First-principles data

- tetragonal ordered Fe<sub>3</sub>Ga<sub>0.5</sub>Al<sub>0.5</sub> (P4/mmm): r2SCAN meta-GGA ε<sub>2</sub>^inter(0.5 eV) 33, ε<sub>2</sub>^inter(0.75 eV) 52, ε<sub>2</sub>^inter(1 eV) 53, ε<sub>2</sub>^inter(1.25 eV) 47, ε<sub>2</sub>^inter(1.5 eV) 45, ε<sub>2</sub>^inter(2 eV) 25
- Sc3ZnGa2 (P-3m1): r2SCAN meta-GGA ε<sub>2</sub>^inter(0.5 eV) 7.5, ε<sub>2</sub>^inter(0.75 eV) 8.6, ε<sub>2</sub>^inter(1 eV) 13, ε<sub>2</sub>^inter(1.25 eV) 27, ε<sub>2</sub>^inter(1.5 eV) 33, ε<sub>2</sub>^inter(2 eV) 26